Calculated properties

| crystal | space group | case | functional | remark | result |
|---|---|---|---|---|---|
| β-Ta | #136 | T = 600 K | r2SCAN meta-GGA | metallic, and in good metals electrons carry most of the heat; by r2SCAN, their part is 3.7 W/(m K) at 300 K; the lattice part leaves out scattering by electrons, so may be too high | lattice thermal conductivity 4.2 W/m·K; isotopically pure lattice thermal conductivity 4.2 W/m·K; lattice thermal conductivity of a polycrystal with 100 nm grains 3.2 W/m·K; lattice thermal diffusivity α_L 1.9 mm²/s; isochoric heat capacity per unit volume 2.23 MJ/(m³ K); specific-heat-weighted anharmonic phonon linewidth in percent of frequency 0.82 |
| monoclinic LaEr₃S₆ | #11 | T = 600 K | r2SCAN meta-GGA | - | lattice thermal conductivity along the a axis 1.4 W/m·K; κ_ph ∥ b 2.2 W/m·K; κ_L,c 1.8 W/m·K |
| BaHo2O4 | Pnma | at 600 K | r2SCAN meta-GGA | - | lattice thermal conductivity along the a axis 2.5 W/m·K; κ_ph ∥ b 4.8 W/m·K; κ_L,c 2.2 W/m·K |
| orthorhombic K₂Pd₃Se₄ | #70 | T = 300 K | r²SCAN+rVV10 | - | lattice thermal conductivity along the a axis 1.5 W/m·K; κ_ph ∥ b 1.5 W/m·K; κ_L,c 0.44 W/m·K |
| K2NiF4-type Sr₂MnO₄ | - | T = 300 K | r²SCAN+U | - | lattice thermal conductivity 10 W/m·K; isotopically pure lattice thermal conductivity 11 W/m·K; lattice thermal conductivity of a polycrystal with 100 nm grains 6.7 W/m·K; lattice thermal diffusivity α_L 4.0 mm²/s; isochoric heat capacity per unit volume 2.62 MJ/(m³ K); specific-heat-weighted anharmonic phonon linewidth in percent of frequency 1.8 |
| fingerite (Cu₁₁V₆O₂₆) | - | T = 600 K | r2SCAN meta-GGA | - | lattice thermal conductivity 1.4 W/m·K; isotopically pure lattice thermal conductivity 1.4 W/m·K; lattice thermal conductivity of a polycrystal with 100 nm grains 1.3 W/m·K; lattice thermal diffusivity α_L 0.42 mm²/s; isochoric heat capacity per unit volume 3.34 MJ/(m³ K); specific-heat-weighted anharmonic phonon linewidth in percent of frequency 7.7 |
| trigonal Ba₃Ge₆O₉N₄ | #143 | T = 600 K | r2SCAN meta-GGA | - | lattice thermal conductivity 1.1 W/m·K; isotopically pure lattice thermal conductivity 1.1 W/m·K; lattice thermal conductivity of a polycrystal with 100 nm grains 0.98 W/m·K; lattice thermal diffusivity α_L 0.44 mm²/s; isochoric heat capacity per unit volume 2.41 MJ/(m³ K); specific-heat-weighted anharmonic phonon linewidth in percent of frequency 6.1 |
| monoclinic Ca₂ZnPN | #11 | T = 300 K | r2SCAN meta-GGA | - | lattice thermal conductivity along the a axis 5.1 W/m·K; κ_ph ∥ b 6.6 W/m·K; κ_L,c 3.6 W/m·K |
| tetragonal Ca₃SnTe₄ | #123 | T = 300 K | r²SCAN+rVV10 | - | lattice thermal conductivity along the a axis 4.3 W/m·K; κ_ph ∥ b 4.3 W/m·K; κ_L,c 2.6 W/m·K |
| monoclinic CuAlO(AsO₄) | #14 | T = 600 K | r2SCAN meta-GGA | - | lattice thermal conductivity 3.4 W/m·K; isotopically pure lattice thermal conductivity 3.4 W/m·K; lattice thermal conductivity of a polycrystal with 100 nm grains 2.6 W/m·K; lattice thermal diffusivity α_L 1.2 mm²/s; isochoric heat capacity per unit volume 2.85 MJ/(m³ K); specific-heat-weighted anharmonic phonon linewidth in percent of frequency 3.3 |
| Ge2SeS | Pmc21 | at 600 K | r²SCAN+rVV10 | - | lattice thermal conductivity 2.3 W/m·K; isotopically pure lattice thermal conductivity 2.3 W/m·K; lattice thermal conductivity of a polycrystal with 100 nm grains 1.9 W/m·K; lattice thermal diffusivity α_L 1.3 mm²/s; isochoric heat capacity per unit volume 1.82 MJ/(m³ K); specific-heat-weighted anharmonic phonon linewidth in percent of frequency 3.0 |
| rhombohedral KPd₂O₃ | #166 | T = 300 K | r2SCAN meta-GGA | - | lattice thermal conductivity 8.6 W/m·K; isotopically pure lattice thermal conductivity 8.9 W/m·K; lattice thermal conductivity of a polycrystal with 100 nm grains 5.8 W/m·K; lattice thermal diffusivity α_L 4.3 mm²/s; isochoric heat capacity per unit volume 1.99 MJ/(m³ K); specific-heat-weighted anharmonic phonon linewidth in percent of frequency 0.88 |
| rhombohedral LaCr₃(BO₃)₄ | #155 | T = 600 K | r²SCAN+U | - | lattice thermal conductivity along the a axis 4.3 W/m·K; κ_ph ∥ b 4.3 W/m·K; κ_L,c 3.7 W/m·K |
| MgFeCr4O8 | Cm | at 300 K | r²SCAN+U | - | lattice thermal conductivity along the a axis 22 W/m·K; κ_ph ∥ b 22 W/m·K; κ_L,c 23 W/m·K |
| monoclinic NaErO₂ | #15 | T = 300 K | r2SCAN meta-GGA | - | lattice thermal conductivity along the a axis 5.6 W/m·K; κ_ph ∥ b 5.4 W/m·K; κ_L,c 6.7 W/m·K |
| monoclinic Zn(IO₃)₂ | #4 | T = 300 K | r2SCAN meta-GGA | - | lattice thermal conductivity 1.6 W/m·K; isotopically pure lattice thermal conductivity 1.6 W/m·K; lattice thermal conductivity of a polycrystal with 100 nm grains 1.3 W/m·K; lattice thermal diffusivity α_L 0.73 mm²/s; isochoric heat capacity per unit volume 2.18 MJ/(m³ K); specific-heat-weighted anharmonic phonon linewidth in percent of frequency 3.4 |
| orthorhombic MgNiSnO₄ | #74 | T = 600 K | r²SCAN+U | - | lattice thermal conductivity 11 W/m·K; isotopically pure lattice thermal conductivity 12 W/m·K; lattice thermal conductivity of a polycrystal with 100 nm grains 6.4 W/m·K; lattice thermal diffusivity α_L 3.4 mm²/s; isochoric heat capacity per unit volume 3.35 MJ/(m³ K); specific-heat-weighted anharmonic phonon linewidth in percent of frequency 2.1 |
| ZnInAlTe2Se2 | P1 | at 600 K | r²SCAN+rVV10 | - | lattice thermal conductivity 2.5 W/m·K; isotopically pure lattice thermal conductivity 2.5 W/m·K; lattice thermal conductivity of a polycrystal with 100 nm grains 1.6 W/m·K; lattice thermal diffusivity α_L 1.7 mm²/s; isochoric heat capacity per unit volume 1.43 MJ/(m³ K); specific-heat-weighted anharmonic phonon linewidth in percent of frequency 2.5 |
| tetragonal Na₅Nd₄Si₄O₁₆F | #82 | T = 300 K | r2SCAN meta-GGA | - | lattice thermal conductivity along the a axis 0.91 W/m·K; κ_ph ∥ b 0.91 W/m·K; κ_L,c 1.2 W/m·K |
| trigonal MnPtTeO₆ | #163 | T = 600 K | r²SCAN+U | - | lattice thermal conductivity along the a axis 7.7 W/m·K; κ_ph ∥ b 7.7 W/m·K; κ_L,c 2.7 W/m·K |
| cubic CaRh₂O₄ | #227 | T = 300 K | r2SCAN meta-GGA | - | lattice thermal conductivity 20 W/m·K; isotopically pure lattice thermal conductivity 21 W/m·K; lattice thermal conductivity of a polycrystal with 100 nm grains 11 W/m·K; lattice thermal diffusivity α_L 8.1 mm²/s; isochoric heat capacity per unit volume 2.51 MJ/(m³ K); specific-heat-weighted anharmonic phonon linewidth in percent of frequency 0.77 |
| rhombohedral Ni₃TeO₆ | #146 | T = 300 K | r²SCAN+U | - | lattice thermal conductivity along the a axis 13 W/m·K; κ_ph ∥ b 13 W/m·K; κ_L,c 13 W/m·K |
| cubic Ba₂IrTaO₆ | #225 | T = 600 K | r2SCAN meta-GGA | - | lattice thermal conductivity 4.9 W/m·K; isotopically pure lattice thermal conductivity 5.0 W/m·K; lattice thermal conductivity of a polycrystal with 100 nm grains 4.1 W/m·K; lattice thermal diffusivity α_L 1.7 mm²/s; isochoric heat capacity per unit volume 2.91 MJ/(m³ K); specific-heat-weighted anharmonic phonon linewidth in percent of frequency 3.3 |
| BaCrS2 | P4/nmm | at 300 K | r2SCAN meta-GGA | - | lattice thermal conductivity 3.2 W/m·K; isotopically pure lattice thermal conductivity 3.3 W/m·K; lattice thermal conductivity of a polycrystal with 100 nm grains 2.5 W/m·K; lattice thermal diffusivity α_L 2.0 mm²/s; isochoric heat capacity per unit volume 1.59 MJ/(m³ K); specific-heat-weighted anharmonic phonon linewidth in percent of frequency 2.2 |